r²SCAN gives the (211) surface plane of Ir3Sn7 in #229 (top layer 4 Sn, then 2 Sn and, on the other side, top layer 2 Sn, then Ir3Sn3) a mean surface energy of 0.81 J/m² and a mean tensile surface stress averaged over directions of 1.1 N/m.
r²SCAN gives the (100) surface plane of Ca3Au in #62 (top layer Ca, then Au) a surface energy of 0.67 J/m².